Calculated properties

Na6SnI8 in Fm-3m
functional: r2SCAN+rVV10
calculated least direct gap: 3.16 eV
calculated band gap with spin-orbit coupling: 2.85 eV